Simulation summary

| Crystal | Space group | Method | Result |
|---|---|---|---|
| tetragonal CaAuAl intermetallic | P4/nmm | DFT-r2SCAN | Ca 3d PDOS at E$_{F}$ (states/eV/Ca atom) 0.50; Au 5d PDOS at E$_{F}$ (states/eV/Au atom) 0.070; Al 3p PDOS at E$_{F}$ (states/eV/Al atom) 0.51 |
| Ti6Nb2Mo | P-3m1 | DFT-r2SCAN | Ti 3d PDOS at E$_{F}$ (states/eV/Ti atom) 1.15; Nb 4d PDOS at E$_{F}$ (states/eV/Nb atom) 0.99; Mo 4d PDOS at E$_{F}$ (states/eV/Mo atom) 0.82 |
| Ca5(PO4)3 | P63/m | DFT-r2SCAN | Ca 3d PDOS at E$_{F}$ (states/eV/Ca atom) 0.083; P 3p PDOS at E$_{F}$ (states/eV/P atom) 0.001; O 2p PDOS at E$_{F}$ (states/eV/O atom) 0.005 |
| Y2Mn3FeGe4 | P-4m2 | DFT-r2SCAN | Y 4d PDOS at E$_{F}$ (states/eV/Y atom) 0.51; Mn 3d PDOS at E$_{F}$ (states/eV/Mn atom) 0.60; Fe 3d PDOS at E$_{F}$ (states/eV/Fe atom) 0.86; Ge 4s PDOS at E$_{F}$ (states/eV/Ge atom) 0.020; Ge 4p PDOS at E$_{F}$ (states/eV/Ge atom) 0.15 |